{"formula": "hydroxylated monoclinic HfO2(-111), with 2.3 terminal OH, 2.3 bridging OH and 2.3 H2O per nm²", "case": "one impact of a neutral 25 eV Ar atom, normal impact, in-plane distance from the aim point 1.16 Å for H (height 0.2 Å) and 1.18 Å for O (depth 0.3 Å), sample at 0 K, depths referenced to the topmost host atom, negative outward", "xc": "r2SCAN molecular dynamics", "remark": "the total energy wasn't well conserved; one trajectory, not a mean", "gain in potential energy (at 129.5 fs) [eV]": 9.71, "gain in potential energy (at 170.2 fs) [eV]": 9.95, "gain in potential energy (at 454 fs) [eV]": 5.76}
{"formula": "initially clean Ge(100)-p(2×2) (asymmetric dimers) with 0.8 O/nm² added", "case": "recoil ejection of O from the surface, 7.036 eV primary knock-on atom O in the topmost position, 2 O–Ge bonds to the slab, directed along the normal toward vacuum, 1.28 nm² cell, 0 K, one simulation", "xc": "r2SCAN molecular dynamics", "gain in potential energy (at 82.37 fs) [eV]": 5.57}
{"formula": "clean Mo(110) surface after addition of 1.2 H/nm²", "case": "recoil ejection of Mo from the surface, outward normal kick of 7.981 eV, Mo site with 10 Mo-Mo and 1 Mo-H bonds to the surface, 1.11 Å down from the uppermost atom, 0.84 nm² surface cell at 0 K, one trajectory", "xc": "r2SCAN molecular dynamics", "gain in potential energy (at 137.19 fs) [eV]": 6.84, "gain in potential energy (at 174.59 fs) [eV]": 6.99, "gain in potential energy (at 220.79 fs) [eV]": 7.24}
{"formula": "W(110) with 7.1 nm⁻² of Cl added to the clean surface", "case": "one impact of a neutral 25 eV Ar atom, perpendicular incidence, path 1.48 Å from Cl lying 1.9 Å above the top and 0.57 Å from W lying at the top itself, slab temperature 0 K, depths referenced to the highest host atom, positive downward", "xc": "r2SCAN molecular dynamics", "remark": "one trajectory, not a mean", "gain in potential energy (at 226.2 fs) [eV]": 8.82}
{"formula": "clean Cu(111) surface after addition of 4.6 I/nm²", "case": "recoil ejection of I from the surface, 3.092 eV primary knock-on atom I in the topmost position, 3 I–Cu bonds to the slab, directed along the normal toward vacuum, 0.66 nm² cell, 0 K, one simulation", "xc": "r2SCAN molecular dynamics", "gain in potential energy (at 24.76 fs) [eV]": 0.46, "gain in potential energy (at 53.92 fs) [eV]": 1.15, "gain in potential energy (at 88.66 fs) [eV]": 1.77, "gain in potential energy (at 124.53 fs) [eV]": 2.17, "gain in potential energy (at 178.34 fs) [eV]": 2.47, "gain in potential energy (at 250.08 fs) [eV]": 2.56}
{"formula": "restructured form of amorphous SiO₂ with F", "case": "one impact of a neutral 25 eV Ar atom, polar angle 0°, aim 0.1 Å from highest Si, trajectory clearing F at 0.8 Å above the top by 0.89 Å and Si at 0.4 Å below the top by 0.10 Å, T_slab = 0 K, depth origin at the host's highest atom, positive downward", "xc": "r2SCAN molecular dynamics", "remark": "one trajectory, not a mean; a learned potential made the glass", "gain in potential energy (at 1.2 fs) [eV]": -0.01, "gain in potential energy (at 7.1 fs) [eV]": 0.11, "gain in potential energy (at 13.1 fs) [eV]": 1.54, "gain in potential energy (at 19.5 fs) [eV]": 6.72, "gain in potential energy (at 21 fs) [eV]": 7.09, "gain in potential energy (at 28.3 fs) [eV]": 5.29}
{"formula": "Si(111), with one H on each top Si atom, after 5.2 exchanges per nm² of H for F", "case": "one impact of a neutral 50 eV Ar atom, incident along the normal, aimed at a point 0.1 Å from the highest Si atom, on a line that passes 0.10 Å from H 1.5 Å above the top and 0.10 Å from Si at the top, slab at 0 K, depths below the host's highest atom, negative above it", "xc": "r2SCAN molecular dynamics", "remark": "one trajectory, not a mean", "gain in potential energy (at 23.8 fs) [eV]": 9.35, "gain in potential energy (at 31.4 fs) [eV]": 11.77, "gain in potential energy (at 107 fs) [eV]": 20.47, "gain in potential energy (at 224 fs) [eV]": 16.11, "gain in potential energy (at 290 fs) [eV]": 14.26, "gain in potential energy (at 345.5 fs) [eV]": 12.43}
{"formula": "initially bare monoclinic ZrO2(-111), then modified (O replaced by 2 Cl: 3.0 per nm²)", "case": "recoil ejection of Zr from the surface, kick along the outward normal to the Zr atom, which has 4 Zr-O and 2 Zr-Cl bonds to the surface and lies 2.35 Å below the highest atom, 1.33 nm² cell at 0 K, one trajectory after a recoil of 20.5 eV", "xc": "r2SCAN molecular dynamics", "remark": "may be off, as the trajectory didn't conserve energy well", "gain in potential energy (at 8.25 fs) [eV]": 2.03, "gain in potential energy (at 17.34 fs) [eV]": 5.10, "gain in potential energy (at 25.81 fs) [eV]": 6.29, "gain in potential energy (at 37.09 fs) [eV]": 7.58, "gain in potential energy (at 51.83 fs) [eV]": 9.08, "gain in potential energy (at 69.99 fs) [eV]": 11.52}
{"formula": "rearranged form of amorphous Si3N4 with F and NH", "case": "one impact of a neutral 25 eV H atom, incident along the normal, on a line that passes 1.77 Å from H 0.7 Å above the top and 1.30 Å from N at the top, slab at 0 K, depths below the host's highest atom, negative above it", "xc": "r2SCAN molecular dynamics", "remark": "the total energy wasn't well conserved; one trajectory, not a mean; a learned potential made the glass", "gain in potential energy (at 5.7 fs) [eV]": 15.58, "gain in potential energy (at 6.2 fs) [eV]": 12.86, "gain in potential energy (at 18 fs) [eV]": 1.18, "gain in potential energy (at 31 fs) [eV]": 1.96, "gain in potential energy (at 44.4 fs) [eV]": 2.60, "gain in potential energy (at 58.4 fs) [eV]": 3.16}
{"formula": "MoS₂ monolayer", "case": "one impact of a neutral 25 eV Cl atom, θ = 0° from the surface normal, impact parameters b_1 = 1.44 Å and b_2 = 1.89 Å (both top-layer S), T_slab = 0 K, depth = 0 at the topmost host atom, negative above", "xc": "r2SCAN molecular dynamics", "remark": "the total energy wasn't well conserved; one trajectory, not a mean", "gain in potential energy (at 29.9 fs) [eV]": 11.00, "gain in potential energy (at 39.3 fs) [eV]": 12.47, "gain in potential energy (at 182.4 fs) [eV]": 15.09, "gain in potential energy (at 322 fs) [eV]": 12.29, "gain in potential energy (at 489.9 fs) [eV]": 9.23, "gain in potential energy (at 700.2 fs) [eV]": 9.76}